According to HSE06@PBE, a two-dimensional crystal of H4MgCdO4 (space group C2/m, no. 12) (1 layer) has a conduction band minimum below the vacuum level of 1.34 eV.